CsAuTe in Pmma by DD-RSH-CAM with spin-orbit coupling => computed excess of the least direct gap over the band gap by DD-RSH-CAM 0.00 eV